First-principles data

formula  space group  system  functional  remark  result
amorphous In-Ga-Zn oxide (In:Ga:Zn = 5:1:6)  -  O atom (neighbours Ga at 1.82 Å (which has 4 O), Zn at 1.87 Å (4 O), Zn at 1.95 Å (5 O); 2.42 Å from the defect) at interstitial H (charge 0; as H on metal; nearest metals Zn at 1.6 Å, Zn at 1.8 Å, Zn at 2.4 Å, Zn at 3.2 Å and Zn at 3.3 Å)  LAK on r2SCAN geometries  a learned potential made the glass; the structure isn't a minimum in HSE06; this form is never the stable one in HSE06  isotropic hyperfine interaction constant of the ¹⁷O nucleus -33.4 MHz; principal ¹⁷O HFCC (smallest in magnitude) -12.0 MHz; ¹⁷O hyperfine principal value (intermediate in magnitude) -12.5 MHz; ¹⁷O hyperfine principal value (largest in magnitude) -75.6 MHz
CH3CH2CH2* on Si-terminated t-MoSi2(112)  -  -  rev-vdW-DF2  -  Bader charge on the adsorbate (net) -0.62 e; work-function difference between the surface with and without the adsorbate, one adsorbate per 1.24 nm² -0.20 eV; highest adsorbate normal-mode frequency (harmonic approximation) 3000 cm-1
molecular O2 at an interstitial site in a-In-Zn-O (In:Zn atomic ratio 2:1)  -  site beside a cavity, triplet O2 when q = 0, no metal–O bond at either end  HSE  a learned potential made the glass; not checked against measurements, and a related check on crystals missed; one site in one model  transition level (-2/0) below Ec 0.13 eV; acceptor level (-1/0) below Ec 0.59 eV; double acceptor level (-2/-1) below Ec -0.34 eV
free-standing (010) slab of polar orthorhombic (Pca21) ZrO2 with 6 cation layers  -  c as the polar axis, uptake of 4 H2O per surface in a 27 Å² cell  r2SCAN on r2SCAN+rVV10 geometries  the same calculation in r2SCAN+rVV10 missed its lab check  surface formation energy (mean of both faces, relative to the crystal and free H2O at 0 K) -0.87 J/m2; ΔE per adsorbed H2O with respect to the clean film (negative when adsorption is favored) -1.144 eV
the gas-phase dissociation HfCp2Me⁺ → HfCp2 + CH3⁺  -  -  ωB97M-V//ωB97X-D3(BJ)  not checked against measurements; a ground state's spin is unsure  ΔE of dissociation at 0 K 7.48 eV
an extra Al atom in organosilicate glass (SiCOH) with CH2 as a quarter of its bridges  -  charge 0, mean over cells' lowest sites  r²SCAN  the glass is a bond-switching model  QTAIM charge of Al 1.63 e; spin moment of the whole cell (N↑ − N↓) 1 μB
an isolated pair of neutral C and Ir atoms  -  lowest electronic state found, relative to the separate atoms  scalar-relativistic ωB97M-V  not checked against measurements; lacks spin-orbit coupling, which matters here  two-body interaction energy at 0.8 Å separation 123.0 eV; two-body interaction energy at 0.9 Å separation 67.16 eV; two-body interaction energy at 1 Å separation 35.15 eV; two-body interaction energy at 1.1 Å separation 16.49 eV; two-body interaction energy at 1.2 Å separation 5.522 eV; two-body interaction energy at 1.3 Å separation -0.816 eV
polar orthorhombic (Pca21) Hf0.5Zr0.5O2 with Be on 3.12% of the cation sites and compensating vacancies on 1.56% of the O sites  -  (111) layer strained biaxially by 0%, random alloy modelled by a single Zr16Hf15BeO63 SQS, no domain walls, long axis as 1 and polarization direction as 3, fluorite taken as the nonpolar reference  LDA  not checked against measurements  d33,f along the film normal -1.28 pm/V
amorphous SiO2 with 4.1 OH per nm²  -  etch step (*O)2SiCl2 + HF(g) → (*O)SiCl2F + *OH (HF breaking the Si-O back bond; once the site has reacted with 1 HCl), at the Si that starts bonded to O at 1.60, O at 1.61, Cl at 2.02 and Cl at 2.04 Å, whose 1.61 Å bond breaks, 1.45 nm² cell  HSE06-D3(BJ)//r2SCAN+rVV10 with a CCSD(T) cluster correction  r2SCAN+rVV10 missed its lab check on barriers; one patch of a glass that a learned potential made; one site of one small amorphous model; the surface is metastable, as it has a lower form  ΔE‡ relative to the adsorbed reactants 1.66 eV; ΔE‡ measured from the separated reactants 1.04 eV; Ea,rev 1.64 eV
ZnTe  -  Fe(Zn)  HSE  -  distance between Fe and its nearest neighbor Te in the 0 charge state 2.65 Å; displacement of Fe from the lattice site in charge state 0 0.04 Å; distance between Fe and its nearest neighbor Te in the -1 charge state 2.60 Å; displacement of Fe from the lattice site in charge state -1 0.02 Å
O-deficient site (V_O) with 2 H added, close to the a-Al2O3/a-InGaZn4O7 interface  -  distance from interface 1 into the amorphous Al2O3: 1.9 Å  r²SCAN  one site in one model; the passivant doesn't stay bonded at the defect; its depth differs with its charge; this method missed its lab check  O–H interatomic distance, q = +4 0.990 Å; harmonic O-H stretch frequency at charge +4 3228 cm-1; anharmonic O–H stretching frequency, charge state +4 2892 cm-1; harmonic O-D bond-stretching wavenumber, charge state q = +4 2350 cm-1; anharmonic O-D stretch wavenumber at charge state +4 2174 cm-1
the gas-phase reaction Hf(CH3O)(MeCp)2(CH3) + B(OH)(OSiH3)2 → Hf(OB(OSiH3)2)(CH3O)(MeCp)(CH3) + MeCpH  -  second reactant: a molecular model of boron's hydroxyl; surface modeled: silica; MeCpH: 1-methylcyclopentadiene  ωB97X-D3(BJ)  -  activation entropy at 298 K and 1 bar relative to the separated reactants on the singlet surface -207.1 J/(mol K); ΔZPE‡ (singlet, relative to separated reactants) -11.3 kJ mol⁻¹
H-containing amorphous SiOCN (11 at.% H, simulated as Si40O40N18C10H14)  -  one He atom, migration bottleneck in a single cell, within a ring of 9 Si, 6 N and 3 O, nearest atom of the unperturbed glass 1.66 Å from the center, He–H the shortest contact at 1.85 Å  PBE0-D3(BJ) on r2SCAN+rVV10 geometries  not checked against measurements; the glass is a bond-switching model  permeation energy barrier ΔE_perm (top of the easiest pathway through the glass, with the free gas as zero) 0.17 eV; diffusion activation energy ED (maximum along the most favourable pathway through the glass, measured from the most stable site) 0.23 eV
CHCCHCHCCH adsorbed on Ru(10-11)  -  -  rev-vdW-DF2  -  nearest-neighbour C_ads–Ru_surf distance 2.03 Å; longest C-C bond length in the adsorbate 1.44 Å
polar orthorhombic (Pca21) ZrO2 with Sr on 3.12% of the cation sites and compensating vacancies on 1.56% of the O sites  -  clamped to the polar phase's (001) plane at -2% biaxial strain, in its own lowest orientation, one quasi-random Zr31SrO63 cell  GGA-PBEsol  not checked against measurements  shortest axis of the pseudocubic unit cell 4.954 Å; intermediate pseudocubic lattice parameter 5.161 Å; longest pseudocubic axis 5.289 Å
gas-phase dissociative electron attachment e⁻ + BF3(NCMe) → BF2(NCMe) + F⁻  -  NCMe: acetonitrile  ωB97M-V//ωB97X-D3(BJ)  not checked against measurements  thermochemical threshold Eth(0 K) 2.55 eV
[Ni(C2H3O3)(H2O)4]+ in aqueous media  -  octahedral, triplet, ligand bound by 1 alcohol OH and 1 carboxyl O, protonated at coordinated alcohol O; ligand, in any protonation state: glycolate  ωB97M-V/SMD//B3LYP-D4 with no outer waters  -  Ni–O(carboxy) WBI 0.21; Wiberg bond order from Ni to the ligand's alcohol OH 0.16; WBI(Ni–OH₂) 0.16
the coincidence interface of C54 TiSi2(001) with Ti-terminated TiN(111)  -  matched at 7:19 surface cells, rotated by 4.2°, TiN strained by -3.1% and -3.6%, with a the shortest axis and c the longest  RPBE  the same calculation in r2SCAN missed its lab check; an idealized interface; the partner is strained, as a thick film wouldn't be; the interface was relaxed in a higher electronic state; its electronic or magnetic state is unsure  adhesion energy 3.44 J/m2
tetragonal (P42/nmc) HfO2 doped with 12.5 at.% Ti (cation basis)  -  zero stress, one Hf28Ti4O64 special quasirandom structure (SQS)  r2SCAN+rVV10  the tetragonal cell is distorted, and is tetragonal only on average  effective coordination number around Ti 4.7; d_mean(Ti), bond length 1.909 Å; effective coordination number around Hf 6.5; d_mean(Hf), bond length 2.123 Å; effective coordination number around O 3.1; d_mean(O), bond length 2.091 Å
MoO(NH)(OH)Cl2* dissociation to Mo(NH)(OH)Cl2* and O* on the Mo/N termination of β-Mo2N(001)  -  -  optB88-vdW//rev-vdW-DF2  the same calculation in rev-vdW-DF2 missed its lab check  activation energy from the adsorbed reactant 1.33 eV
Si(100)-(2×1):H with one H bonded to each Si of every dimer  -  band of the antisymmetric N-C stretch of CH3 bonded to N (mixed with the rock of CH3 bonded to N; 2 modes per cell) at the reacting site after the step Si-H* + HfCp(NMe2)3 → Si-Hf(C5H5)(NMe2)2* + HNMe2, simulation cell of 1.2 nm²  GGA-PBEsol  not checked against measurements; the product may have lower forms; rough, from few k-points  sum of the two in-plane components of the infrared intensity per cell 54 km/mol
gaseous TiHCl2⁺  -  singlet, cation of: dichlorohydridotitanium  ωB97X-D3(BJ)  a ground state's spin is unsure  R_Ti–H 1.625 Å; Ti–Cl interatomic distance (central atom to ligand) 2.085 Å; Cl–Ti–Cl valence angle 112 °; Cl–Ti–H interatomic angle 97 °
NbAs  I41md  free-standing 2.36 nm thick (001) film, asymmetric slab of 16 atomic layers, Nb-terminated top surface  PBEsol on rescaled r2SCAN geometries  this method missed its lab check on elements' work functions  work function Φ averaged over both faces 4.48 eV
the gas-phase dissociative electron attachment e⁻ + TiOCl2 → TiOCl⁻ + Cl  -  -  B2GP-PLYP-D3(BJ)//ωB97X-D3(BJ)  not checked against measurements  thermochemical threshold Eth(0 K) 3.28 eV
the gas-phase protolysis MoO2Br2 + H2O2 → MoO2(OOH)Br + HBr  -  -  ωB97M-V//ωB97X-D3(BJ)  this method missed its lab check on activation energies  activation enthalpy at 298 K relative to the separated reactants on the singlet surface 40.4 kJ mol⁻¹
free-standing (010) slab of polar orthorhombic (Pca21) Hf0.5Zr0.5O2 with 6 cation layers  -  c as the polar axis, Hf layers alternating with Zr layers, each surface carrying 3 adsorbed H2O per 27 Å²  PBEsol on r2SCAN+rVV10 geometries  the same calculation in r2SCAN+rVV10 missed its lab check  surface formation energy (mean of both faces, relative to the crystal and free H2O at 0 K) -0.51 J/m2; ΔE per adsorbed H2O with respect to the clean film (negative when adsorption is favored) -1.279 eV
monolayer GeS in the SnS structure  -  ε_biaxial = -1%, optimised from a polar initial guess  r2SCAN+rVV10  not checked against measurements  armchair lattice parameter aac 4.550 Å; a_zigzag 3.500 Å; out-of-plane distance Δz between the two surface atomic planes 2.61 Å; polar metal displacement (armchair direction) 0.660 Å; in-plane component of the 2D polarization 554 pC/m; effective charge from the dipole moment per metal atom divided by its polar displacement 4.2 e
adsorbed MoBr on Si-terminated Mo5Si3(110)  -  -  r2SCAN+rVV10//rev-vdW-DF2  the same calculation in rev-vdW-DF2 missed its lab check  formation energy w.r.t. Mo(s) + HBr(g) + H2(g) -0.85 eV
fifth transition state in the aqueous cleavage of the Si-N bond of Si(NH2)2(OH)-NHSiH3 (a cluster model of silicon nitride) by two HF  -  3 further explicit waters, etchant at 1 mol/L, its parts already together, associative path; at this point: H transfer  B3LYP-D4/C-PCM  -  interatomic distance r(Si-N) for the bond to the departing group 1.998 Å; imaginary frequency magnitude 1001 cm-1
Al0.67Sc0.33N (wurtzite), Si content 6.25% of cation sites, compensating cation vacancies 2.08% of cation sites  -  zero stress, single Al28Sc16Si3N48 SQS, monodomain state  HSE  the same calculation in r2SCAN+rVV10 missed its lab check  d33 piezoelectric coefficient 20.2 pm/V; d31 piezoelectric coefficient -7.0 pm/V; d15 piezoelectric coefficient -3.2 pm/V; d33,f piezo coefficient of a clamped thin film (c-axis direction) 11.67 pm/V
Mo2C  Pbcn  H trapped at a vacancy of C, H next to 6 Mo  r²SCAN  not checked against measurements  Eb of interstitial H to the vacancy (no ZPE, Eb > 0 for attraction) 0.65 eV; ZPE-corrected binding energy of interstitial hydrogen to the vacancy (positive for attraction) 0.62 eV
3C-SiC  F-43m  Ni on C's site, charge +2, Ni relaxed off the site, like an interstitial beside a vacancy, no free-carrier scattering, 1e20 defects/cm³  PBEsol (partly with r2SCAN force constants) + T-matrix and Boltzmann transport  the same calculation in r2SCAN missed its lab check on dopants that give free carriers; the defect's scattering is probably a little low; may not be converged in the phonon mesh; from a small supercell, whose images affect the defect strongly  kL (T = 200 K) 212 W/mK; kL (T = 400 K) 127 W/mK; kL (T = 600 K) 94.3 W/mK